DFT results

crystal  space group  case  method  T_N (linear response) [K]
TiRuO$_4$  Cmmm  transition: Néel  r2SCAN linear response, Monte Carlo  211